Formula & System & Functional & Remark & Adsorption energy before reaction (negative if bound) [eV] \\
\hline
(101)-oriented alpha-cristobalite SiO$_2$ with a silanol number of 4.9 OH/nm2 (all single silanols) & reaction Zn-O-H* + SiH(NMe2)3 → Zn-O-SiH(NMe2)2* + HNMe2 (next cycle's ligand exchange; following O-H* + ZnMe2 → O-ZnMe* + CH4 and then O-ZnMe* + H2O → O-Zn(OH)* + CH4; the grafted Zn is bonded to one O and one OH of the surface), A$_{cell}$ = 1.63 nm² & HSE06-D3(BJ)//r2SCAN+rVV10 & not checked against measurements; includes a rearrangement of the surface; other bonds change too; the reference surface relaxed to a lower form & -1.01 \\